Relaxed structures from a DFT study of Cu on Al's site at the Al core of the 30° Shockley partial in AlP (F-43m)

They can include metastable forms and reference structures, such as a clean host or a free molecule. Learned potentials proposed many of the starting structures, and made any amorphous part.

The defect in the perfect supercell (Al287CuP288, net moment 2 μB), relaxed in r2SCAN:
576
Lattice="20.1282 -18.9771 0 20.1282 18.9771 0 0 0 15.4947" pbc="T T T"
P 20.132 -16.601 0.002
Al 22.368 -15.812 0
P 15.657 -13.44 0.002
Al 17.894 -12.65 0.001
P 11.182 -10.28 0.002
P 17.894 -10.278 -0.001
Al 13.419 -9.489 0.001
P 13.419 -7.117 0
Al 8.945 -6.327 0.002
P 8.946 -3.955 0.001
P 35.799 -3.938 0.022
Al 4.473 -3.163 0.003
Al 11.183 -3.163 -0.001
Al 31.332 -3.164 0.015
P 4.474 -0.791 0.001
P 24.604 -0.792 -0.001
P 31.317 -0.788 0.011
P 38.026 -0.784 0.008
Al 0.005 0.004 0.005
Al 6.711 0 -0.001
Al 26.841 -0.003 0.001
Al 33.551 0.004 0.011
P 26.839 2.37 0.002
P 33.549 2.375 0.007
Al 22.365 3.163 0
Al 29.076 3.159 0.004
Al 35.786 3.165 0.005
P 22.364 5.535 0.001
P 29.075 5.532 0.004
Al 24.601 6.325 0.003
Al 31.311 6.324 0.004
P 17.886 8.702 -0.001
P 24.6 8.697 0.003
Al 20.124 9.49 0.002
Al 26.837 9.487 0.003
P 20.123 11.862 0.004
P 26.836 11.859 0.003
Al 15.647 12.67 0.016
Al 22.361 12.651 0.004
P 22.365 15.024 0.005
Al 17.902 15.822 0.013
Al 19.013 -15.811 1.939
P 19.013 -13.439 1.937
P 25.722 -13.44 1.932
Al 14.538 -12.651 1.939
Al 21.25 -12.649 1.935
P 14.538 -10.278 1.938
P 21.251 -10.277 1.933
P 27.961 -10.276 1.927
Al 10.064 -9.49 1.939
Al 16.775 -9.488 1.936
Al 23.489 -9.487 1.929
P 10.063 -7.117 1.939
P 16.776 -7.115 1.934
P 23.499 -7.114 1.924
P 30.209 -7.111 1.921
Al 12.3 -6.326 1.937
Al 19.013 -6.324 1.932
Al 25.742 -6.325 1.917
Al 32.443 -6.306 1.933
P 5.591 -3.955 1.94
P 12.301 -3.954 1.936
P 19.012 -3.952 1.933
P 25.728 -3.954 1.93
Al 7.828 -3.163 1.938
Al 14.538 -3.162 1.934
Al 21.249 -3.162 1.932
Al 27.967 -3.167 1.931
P 1.121 -0.789 1.942
P 7.829 -0.791 1.936
P 14.538 -0.79 1.933
P 21.248 -0.79 1.934
P 27.96 -0.794 1.938
P 34.67 -0.783 1.949
Al 3.357 0.001 1.939
Al 10.065 0.001 1.934
Al 16.774 0.003 1.933
Al 23.485 -0.001 1.935
Al 30.195 0 1.947
Al 36.906 0.005 1.945
P 3.357 2.373 1.937
P 10.065 2.374 1.932
P 16.773 2.376 1.931
P 23.484 2.372 1.937
P 30.194 2.372 1.943
P 36.905 2.376 1.942
Al 5.593 3.164 1.934
Al 12.301 3.168 1.93
Al 19.01 3.165 1.934
Al 25.721 3.161 1.939
Al 32.43 3.164 1.944
P 12.299 5.542 1.926
P 19.008 5.538 1.935
P 25.719 5.534 1.94
P 32.43 5.536 1.941
Al 7.83 6.329 1.929
Al 14.529 6.348 1.92
Al 21.245 6.327 1.938
Al 27.956 6.323 1.941
P 14.523 8.729 1.908
P 21.244 8.699 1.939
P 27.955 8.696 1.94
Al 10.069 9.495 1.921
Al 16.767 9.497 1.933
Al 23.481 9.488 1.94
P 16.774 11.867 1.948
P 23.48 11.86 1.941
Al 25.718 12.65 1.94
Al 19.011 12.655 1.943
P 19.016 15.027 1.948
Al 21.251 15.816 1.944
P 32.436 -3.938 1.962
Al 34.672 -3.154 1.954
P 20.13 -16.603 3.876
Al 22.366 -15.813 3.874
P 15.657 -13.44 3.876
P 22.366 -13.441 3.872
Al 24.603 -12.651 3.869
Al 17.893 -12.65 3.874
P 11.183 -10.28 3.876
P 17.894 -10.278 3.872
P 24.604 -10.279 3.867
Al 13.419 -9.489 3.875
Al 20.131 -9.487 3.869
Al 26.841 -9.488 3.863
P 13.42 -7.116 3.873
P 20.135 -7.115 3.867
P 26.844 -7.116 3.861
Al 8.944 -6.327 3.876
Al 15.657 -6.325 3.871
Al 22.374 -6.325 3.862
Al 29.081 -6.325 3.856
P 8.946 -3.955 3.875
P 15.657 -3.953 3.871
P 22.369 -3.953 3.868
P 29.078 -3.953 3.873
P 35.788 -3.95 3.889
Al 4.474 -3.163 3.877
Al 11.183 -3.163 3.872
Al 17.893 -3.161 3.87
Al 24.607 -3.165 3.868
Al 31.312 -3.156 3.892
P 4.474 -0.791 3.876
P 11.183 -0.791 3.871
P 17.893 -0.789 3.87
P 24.604 -0.792 3.872
P 31.312 -0.786 3.886
P 38.023 -0.788 3.881
Al 0.002 0.001 3.878
Al 6.711 0 3.873
Al 13.419 0.002 3.869
Al 20.13 0.001 3.871
Al 26.841 -0.003 3.875
Al 33.549 0.004 3.884
P 6.71 2.372 3.871
P 13.418 2.375 3.866
P 20.128 2.374 3.872
P 26.839 2.37 3.876
P 33.549 2.375 3.881
Al 8.947 3.163 3.869
Al 15.652 3.172 3.865
Al 22.365 3.163 3.874
Al 29.075 3.161 3.88
Al 35.785 3.165 3.879
P 8.947 5.535 3.867
P 15.649 5.547 3.859
P 22.363 5.536 3.875
P 29.075 5.533 3.878
Al 11.182 6.329 3.865
Al 17.888 6.33 3.87
Al 24.601 6.324 3.877
Al 31.311 6.325 3.878
P 11.182 8.7 3.86
P 17.886 8.702 3.871
P 24.599 8.697 3.878
Al 13.417 9.496 3.861
Al 20.124 9.49 3.875
Al 26.837 9.486 3.878
P 13.422 11.866 3.876
P 20.126 11.862 3.882
P 26.835 11.859 3.878
Al 15.656 12.656 3.884
Al 22.363 12.651 3.879
P 22.366 15.024 3.88
Al 17.895 15.817 3.884
Al 19.011 -15.814 5.813
P 19.011 -13.442 5.811
P 25.719 -13.443 5.806
Al 14.538 -12.651 5.813
Al 21.247 -12.651 5.808
P 14.538 -10.279 5.811
P 21.247 -10.279 5.806
P 27.956 -10.281 5.801
Al 10.064 -9.49 5.814
Al 16.775 -9.488 5.809
Al 23.484 -9.489 5.803
P 10.064 -7.118 5.812
P 16.777 -7.116 5.808
P 23.485 -7.117 5.802
P 30.192 -7.118 5.795
Al 12.301 -6.327 5.81
Al 19.014 -6.325 5.805
Al 25.721 -6.327 5.798
Al 32.425 -6.323 5.81
P 5.59 -3.956 5.814
P 12.301 -3.954 5.809
P 19.013 -3.952 5.806
P 25.722 -3.955 5.806
P 32.43 -3.953 5.825
Al 7.827 -3.165 5.812
Al 14.538 -3.163 5.807
Al 21.25 -3.163 5.806
Al 27.958 -3.164 5.81
Al 34.666 -3.162 5.824
P 1.119 -0.791 5.815
P 7.828 -0.793 5.81
P 14.538 -0.79 5.806
P 21.248 -0.791 5.808
P 27.958 -0.792 5.814
P 34.666 -0.79 5.82
Al 3.355 -0.001 5.812
Al 10.064 -0.001 5.808
Al 16.773 0.004 5.805
Al 23.486 -0.001 5.81
Al 30.194 -0.001 5.823
Al 36.903 0 5.818
P 3.355 2.371 5.81
P 10.064 2.37 5.806
P 16.771 2.377 5.803
P 23.484 2.371 5.811
P 30.194 2.371 5.819
P 36.903 2.373 5.815
Al 5.591 3.162 5.808
Al 12.3 3.162 5.804
Al 19.009 3.166 5.808
Al 25.721 3.16 5.814
Al 32.43 3.163 5.818
P 12.3 5.534 5.801
P 19.006 5.538 5.809
P 25.72 5.532 5.814
P 32.43 5.535 5.815
Al 7.827 6.325 5.803
Al 14.535 6.328 5.802
Al 21.244 6.327 5.812
Al 27.957 6.322 5.816
P 14.534 8.699 5.799
P 21.241 8.699 5.814
P 27.956 8.694 5.815
Al 10.064 9.487 5.797
Al 16.77 9.491 5.811
Al 23.479 9.488 5.815
P 16.771 11.862 5.823
P 23.477 11.86 5.819
Al 25.715 12.649 5.816
Al 19.007 12.652 5.82
P 19.01 15.024 5.821
Al 21.246 15.814 5.817
P 20.128 -16.606 7.75
Al 22.364 -15.816 7.747
P 15.656 -13.443 7.75
P 22.364 -13.444 7.745
Al 17.892 -12.652 7.748
Al 24.6 -12.653 7.743
P 17.892 -10.279 7.746
P 24.599 -10.281 7.74
Al 13.419 -9.489 7.749
Al 20.129 -9.489 7.744
Al 26.835 -9.492 7.737
P 13.42 -7.117 7.747
P 20.13 -7.116 7.743
P 26.833 -7.12 7.734
Al 8.945 -6.328 7.749
Al 15.657 -6.326 7.745
Al 22.367 -6.326 7.74
Al 29.068 -6.33 7.729
P 8.946 -3.956 7.748
P 15.657 -3.953 7.744
P 22.368 -3.954 7.744
P 29.075 -3.958 7.747
Al 11.182 -3.165 7.746
Al 17.893 -3.161 7.743
Al 24.605 -3.165 7.745
P 4.472 -0.793 7.749
P 11.183 -0.793 7.745
P 17.892 -0.788 7.743
P 24.604 -0.792 7.747
Al 6.709 -0.003 7.747
Al 13.419 -0.002 7.743
Al 20.129 0.001 7.744
P 6.708 2.369 7.745
P 13.419 2.37 7.74
P 20.127 2.373 7.745
Al 8.945 3.16 7.743
Al 15.654 3.164 7.742
Al 22.364 3.163 7.747
P 8.944 5.531 7.74
P 15.653 5.536 7.74
P 22.363 5.535 7.748
Al 11.181 6.321 7.737
Al 17.888 6.328 7.747
P 11.18 8.692 7.732
Al 13.415 9.485 7.737
P 13.414 11.855 7.744
P 11.183 -10.281 7.75
P 35.781 -3.955 7.761
Al 4.471 -3.166 7.751
Al 31.312 -3.17 7.764
P 31.313 -0.797 7.759
P 38.019 -0.792 7.754
Al -0.001 -0.002 7.752
Al 26.841 -0.004 7.752
Al 33.548 -0.003 7.758
P 26.839 2.368 7.752
P 33.548 2.37 7.754
Al 29.077 3.155 7.758
Al 35.784 3.162 7.752
P 29.076 5.529 7.754
Al 24.6 6.324 7.75
Al 31.311 6.323 7.752
P 17.885 8.701 7.751
P 24.599 8.696 7.751
Al 20.122 9.489 7.752
Al 26.836 9.486 7.751
P 20.114 11.861 7.763
P 26.836 11.858 7.751
Al 22.355 12.65 7.757
Al 15.647 12.65 7.76
P 22.361 15.022 7.754
Al 17.888 15.813 7.757
Al 19.009 -15.816 9.687
P 19.009 -13.444 9.685
P 25.717 -13.446 9.679
Al 14.537 -12.653 9.687
Al 21.246 -12.653 9.682
P 14.537 -10.281 9.685
P 21.246 -10.28 9.681
P 27.95 -10.286 9.672
Al 10.064 -9.49 9.687
Al 16.774 -9.489 9.683
Al 23.482 -9.49 9.678
P 10.064 -7.118 9.686
P 16.775 -7.117 9.682
P 23.483 -7.118 9.678
P 30.18 -7.129 9.658
Al 12.301 -6.327 9.684
Al 19.012 -6.325 9.681
Al 25.72 -6.327 9.674
Al 32.415 -6.346 9.687
P 5.59 -3.956 9.687
P 12.301 -3.955 9.683
P 19.012 -3.953 9.681
P 25.724 -3.956 9.682
P 32.429 -3.971 9.699
Al 7.827 -3.166 9.685
Al 14.538 -3.163 9.682
Al 21.249 -3.163 9.681
Al 27.964 -3.171 9.689
Al 34.66 -3.17 9.7
P 1.116 -0.794 9.688
P 7.827 -0.794 9.683
P 14.537 -0.791 9.681
P 21.247 -0.791 9.682
P 27.96 -0.798 9.69
P 34.664 -0.796 9.694
Al 3.353 -0.003 9.686
Al 10.064 -0.003 9.681
Al 16.774 0.001 9.681
Al 23.485 -0.001 9.684
Al 30.2 -0.021 9.703
Al 36.9 -0.003 9.691
P 3.353 2.369 9.684
P 10.063 2.368 9.679
P 16.772 2.374 9.68
P 23.483 2.371 9.684
P 30.197 2.356 9.696
P 36.901 2.369 9.689
Al 5.589 3.159 9.682
Al 12.3 3.158 9.677
Al 19.009 3.164 9.682
Al 25.72 3.16 9.688
Al 32.43 3.158 9.692
P 12.299 5.528 9.673
P 19.007 5.537 9.683
P 25.719 5.533 9.687
P 32.429 5.531 9.689
Al 7.824 6.32 9.676
Al 14.533 6.323 9.678
Al 21.244 6.326 9.685
Al 27.956 6.323 9.689
P 14.531 8.694 9.674
P 21.243 8.698 9.688
P 27.955 8.695 9.688
Al 10.058 9.479 9.667
Al 16.762 9.491 9.689
Al 23.48 9.487 9.688
P 16.738 11.863 9.714
P 23.478 11.859 9.69
Al 25.716 12.649 9.688
Al 18.986 12.65 9.702
P 19.002 15.022 9.695
Al 21.241 15.811 9.691
P 20.127 -16.607 11.623
Al 22.364 -15.817 11.621
P 15.655 -13.445 11.624
P 22.364 -13.444 11.619
Al 17.892 -12.652 11.622
Al 24.6 -12.654 11.616
P 11.182 -10.281 11.623
P 17.892 -10.28 11.62
P 24.599 -10.282 11.614
Al 13.419 -9.49 11.622
Al 20.129 -9.489 11.618
Al 26.836 -9.493 11.61
P 13.42 -7.117 11.621
P 20.131 -7.116 11.618
P 26.837 -7.123 11.609
Al 8.945 -6.327 11.623
Al 15.656 -6.326 11.619
Al 22.369 -6.326 11.617
Al 29.082 -6.346 11.605
P 8.946 -3.955 11.622
P 15.656 -3.954 11.619
P 22.368 -3.954 11.618
P 29.082 -3.971 11.625
P 35.77 -3.956 11.642
Al 4.471 -3.166 11.624
Al 11.183 -3.164 11.62
Al 17.893 -3.162 11.618
Al 24.605 -3.165 11.619
P 4.472 -0.794 11.622
P 11.183 -0.792 11.619
P 17.892 -0.789 11.618
P 24.603 -0.792 11.621
P 31.321 -0.829 11.644
P 38.017 -0.795 11.628
Al 6.708 -0.004 11.62
Al 13.419 0 11.618
Al 20.129 0.001 11.618
Al 26.841 -0.004 11.625
Al 33.547 -0.01 11.633
P 6.707 2.368 11.618
P 13.418 2.372 11.616
P 20.128 2.373 11.619
P 26.839 2.369 11.624
P 33.547 2.365 11.628
Al 8.944 3.157 11.616
Al 15.654 3.166 11.617
Al 22.364 3.163 11.621
Al 29.076 3.157 11.627
Al 35.783 3.159 11.626
P 8.941 5.527 11.613
P 15.652 5.539 11.617
P 22.363 5.535 11.622
P 29.075 5.53 11.625
Al 11.178 6.312 11.609
Al 17.888 6.329 11.62
Al 24.6 6.324 11.624
Al 31.311 6.323 11.625
P 11.173 8.678 11.598
P 17.885 8.701 11.623
P 24.6 8.697 11.624
Al 13.398 9.49 11.605
Al 20.122 9.489 11.624
Al 26.837 9.486 11.624
P 13.337 11.848 11.649
P 20.119 11.861 11.629
P 26.836 11.859 11.624
Al 22.358 12.65 11.626
P 22.362 15.022 11.626
Al 17.881 15.809 11.633
Al 20.126 18.974 11.625
Al 31.332 -3.223 11.664
Al 15.588 12.65 11.662
P 27.955 -10.283 13.544
P 30.258 -7.126 13.497
Al 25.731 -6.327 13.549
P 12.299 5.536 13.549
Al 7.829 6.323 13.55
P 14.526 8.711 13.545
Al 10.066 9.491 13.528
Al 19.012 -15.814 13.56
P 19.011 -13.441 13.558
P 25.72 -13.443 13.553
Al 14.537 -12.652 13.56
Al 21.248 -12.651 13.556
P 14.538 -10.28 13.559
P 21.249 -10.278 13.555
Al 10.064 -9.49 13.56
Al 16.774 -9.489 13.557
Al 23.486 -9.488 13.552
P 10.064 -7.118 13.559
P 16.775 -7.116 13.556
P 23.491 -7.116 13.552
Al 12.301 -6.327 13.558
Al 19.012 -6.325 13.555
Cu 32.428 -6.325 13.558
P 5.591 -3.955 13.56
P 12.301 -3.954 13.557
P 19.012 -3.953 13.555
P 25.726 -3.955 13.555
P 32.46 -4.012 13.618
Al 7.827 -3.164 13.559
Al 14.538 -3.163 13.556
Al 21.249 -3.163 13.554
Al 27.966 -3.17 13.557
Al 34.663 -3.165 13.588
P 1.118 -0.791 13.562
P 7.828 -0.792 13.557
P 14.537 -0.79 13.555
P 21.247 -0.79 13.555
P 27.96 -0.796 13.56
P 34.668 -0.788 13.571
Al 3.355 -0.001 13.559
Al 10.064 -0.001 13.556
Al 16.773 0.002 13.555
Al 23.485 -0.001 13.557
Al 30.198 -0.01 13.566
Al 36.905 0 13.566
P 3.355 2.371 13.558
P 10.064 2.371 13.554
P 16.773 2.375 13.554
P 23.483 2.372 13.558
P 30.195 2.365 13.563
P 36.903 2.373 13.563
Al 5.592 3.161 13.556
Al 12.3 3.164 13.553
Al 19.009 3.165 13.556
Al 25.72 3.161 13.56
Al 32.43 3.16 13.563
P 19.008 5.537 13.557
P 25.719 5.533 13.561
P 32.429 5.533 13.562
Al 14.531 6.337 13.552
Al 21.245 6.326 13.559
Al 27.956 6.323 13.561
P 21.243 8.698 13.56
P 27.956 8.695 13.561
Al 16.763 9.495 13.558
Al 23.48 9.488 13.561
P 16.757 11.866 13.572
P 23.48 11.86 13.562
Al 25.717 12.65 13.561
Al 18.997 12.652 13.565
P 19.008 15.024 13.566
Al 21.245 15.813 13.563
P 22.368 -13.439 15.493
Al 24.605 -12.649 15.49
P 24.609 -10.276 15.488
Al 20.131 -9.487 15.492
Al 26.848 -9.485 15.482
P 20.133 -7.115 15.491
P 26.877 -7.113 15.472
Al 15.656 -6.325 15.493
Al 22.371 -6.325 15.488
Al 29.139 -6.326 15.451
P 15.656 -3.953 15.492
P 22.369 -3.953 15.49
P 29.093 -3.955 15.49
Al 17.893 -3.162 15.491
Al 24.606 -3.164 15.49
P 11.183 -0.791 15.492
P 17.892 -0.789 15.491
Al 13.419 0.001 15.491
Al 20.129 0.001 15.492
P 6.711 2.373 15.492
P 13.419 2.374 15.49
P 20.128 2.373 15.493
Al 8.948 3.165 15.49
Al 15.654 3.169 15.49
P 8.949 5.538 15.488
P 15.652 5.543 15.487
Al 11.184 6.337 15.483
Al 17.889 6.33 15.492
P 11.18 8.711 15.474
Al 13.399 9.551 15.455
P 13.404 11.94 15.466
